Calculated properties

Calculations on an ordered monolayer of the phosphonic acid C8H19O3P (R-PO(OH)2 → RPO3H* + ½ H2, R = octyl) on Nb(110) (clean surface) with rev-vdW-DF2 (remark: not checked against measurements; a small difference, which magnifies errors) yield an energy change per molecule added on taking the packing density from 3.72 to 4.34 per nm² (negative if energy is released) of -3.5 eV and an energy change per molecule added on taking the packing density from 4.34 to 5.21 per nm² (negative if energy is released) of -2.9 eV. Calculations on an ordered monolayer of the carboxylic acid C7H6O2 (R-COOH → RCOO* + H*, R = phenyl, H* on a surface anion) on unfunctionalized MgO(100) with r2SCAN+rVV10 on rev-vdW-DF2 geometries (remark: not checked against measurements; a small difference, which magnifies errors) yield an energy change per molecule added on taking the packing density from 3.25 to 3.79 per nm² (negative if energy is released) of -2.7 eV and an energy change per molecule added on taking the packing density from 3.79 to 4.55 per nm² (negative if energy is released) of -1.7 eV. With optB88-vdW on rev-vdW-DF2 geometries, we obtain for an ordered monolayer of the phosphonic acid C12H11O3P (R-PO(OH)2 → RPO3H* + H*, R = biphenyl-4-yl, H* on a surface anion) on unfunctionalized GaN(10-10) (remark: not checked against measurements; a small difference, which magnifies errors; at one density or more, protons moved, so the layer isn't quite the equation's product) an energy change per molecule added on taking the packing density from 2.43 to 3.04 per nm² (negative if energy is released) of -6.8 eV and an energy change per molecule added on taking the packing density from 3.04 to 4.06 per nm² (negative if energy is released) of -3.1 eV. With optB88-vdW on rev-vdW-DF2 geometries, we obtain for an ordered monolayer of the carboxylic acid C11H5F17O2 (R-COOH → RCOO* + H*, R = 1H,1H,2H,2H-perfluorodecyl, H* on a surface anion) on bare rutile TiO2(110) (remark: not checked against measurements; sensitive to the slab's thickness; a small difference, which magnifies errors) an energy change per molecule added on taking the packing density from 2.09 to 2.61 per nm² (negative if energy is released) of -3.1 eV. Calculations on an ordered monolayer of the phosphonic acid C11H25O4P (R-PO(OH)2 → RPO3H* + H*, R = 11-hydroxyundecyl, H* on a surface anion) on uncovered (110) surface of SnO2 with the rutile structure with r2SCAN+rVV10 on rev-vdW-DF2 geometries (remark: not checked against measurements; sensitive to the slab's thickness; a small difference, which magnifies errors; at one density or more, not every molecule is bonded to the surface; at one density or more, a proton has passed between the heads, so the equation gives their average form) yield an energy change per molecule added on taking the packing density from 3.11 to 4.66 per nm² (negative if energy is released) of -2.3 eV. Calculations on an ordered monolayer of the phosphonic acid C6H2F5O3P (R-PO(OH)2 → RPO3H* + ½ H2, R = pentafluorophenyl) on unfunctionalized TiN(100) with r2SCAN+rVV10 on rev-vdW-DF2 geometries (remark: not checked against measurements; a small difference, which magnifies errors) yield an energy change per molecule added on taking the packing density from 2.80 to 3.20 per nm² (negative if energy is released) of -6.4 eV and an energy change per molecule added on taking the packing density from 3.20 to 3.74 per nm² (negative if energy is released) of -4.2 eV. With r2SCAN+rVV10 on rev-vdW-DF2 geometries, we obtain for an ordered monolayer of the aminosilane C10H12F5NSi (O-H* + R-SiMe2(NMe2) → O-SiMe2R* + HNMe2, R = pentafluorophenyl) on hydroxylated α-Al2O3(0001) slab with 15.3 bridging OH per nm² of surface (remark: not checked against measurements; a small difference, which magnifies errors) an energy change per molecule added on taking the packing density from 2.04 to 2.56 per nm² (negative if energy is released) of 0.9 eV. Calculations on an ordered monolayer of the thiol C10H5F17S (R-SH → RS* + H*, R = 1H,1H,2H,2H-perfluorodecyl, H* on a surface anion) on bare hexagonal La2O3(0001) with r2SCAN+rVV10 on rev-vdW-DF2 geometries (remark: not checked against measurements; a small difference, which magnifies errors; at one density or more, includes a rearrangement of the surface) yield an energy change per molecule added on taking the packing density from 2.49 to 2.99 per nm² (negative if energy is released) of -1.8 eV and an energy change per molecule added on taking the packing density from 2.99 to 3.74 per nm² (negative if energy is released) of -3.6 eV. With r2SCAN+rVV10 on rev-vdW-DF2 geometries, we obtain for an ordered monolayer of the phosphonic acid C8H19O3P (R-PO(OH)2 → RPO3H* + H*, R = octyl, H* on a surface anion) on bare tetragonal SrTiO3(001), SrO-ended (remark: not checked against measurements; a small difference, which magnifies errors; at one density or more, protons moved, so the layer isn't quite the equation's product; at one density or more, includes a rearrangement of the surface) an energy change per molecule added on taking the packing density from 2.20 to 3.30 per nm² (negative if energy is released) of -2.6 eV. With optB88-vdW on rev-vdW-DF2 geometries, we obtain for an ordered monolayer of the thiol C12H10S (R-SH → RS* + ½ H2, R = biphenyl-4-yl) on unfunctionalized RuAl(110) (remark: not checked against measurements; r2SCAN+rVV10's magnetism here may be an artefact; a small difference, which magnifies errors; at one density or more, a ring has leant over, and binds through its carbons) an energy change per molecule added on taking the packing density from 3.19 to 3.99 per nm² (negative if energy is released) of -2.8 eV. With optB88-vdW on rev-vdW-DF2 geometries, we obtain for an ordered monolayer of the thiol C4H10S (R-SH → RS* + ½ H2, R = butyl) on Re(0001) (clean surface) (remark: not checked against measurements; a small difference, which magnifies errors) an energy change per molecule added on taking the packing density from 3.81 to 4.36 per nm² (negative if energy is released) of -2.6 eV and an energy change per molecule added on taking the packing density from 4.36 to 5.08 per nm² (negative if energy is released) of -2.0 eV. Calculations on an ordered monolayer of the thiol C18H38S (R-SH → RS* + H*, R = octadecyl, H* on a surface anion) on uncovered (110) surface of GeO2 with the rutile structure with optB88-vdW on rev-vdW-DF2 geometries (remark: not checked against measurements; sensitive to the slab's thickness; a small difference, which magnifies errors; at one density or more, not every molecule is bonded to the surface; at one density or more, protons moved, so the layer isn't quite the equation's product) yield an energy change per molecule added on taking the packing density from 3.74 to 4.20 per nm² (negative if energy is released) of -1.8 eV.